DFT results

We ran r²SCAN+rVV10 on a surface Co atom (bonded to 7 Si, and to W of the adsorbate; 0.2 Å below the adsorbate-free surface's top heavy atom) beside reacted WF6 (split into F5W (on Co and Si) and F (on Si)) on CoSi$_{2}$(111) (bare, Si-Co-Si termination) (coverage 0.91 per nm²) (remark: other products may be lower) and found that its shortest bond length Co-Si is 2.29 Å, its longest bond length Co-Si is 2.59 Å and its bond length Co-W (to the adsorbate) is 2.27 Å.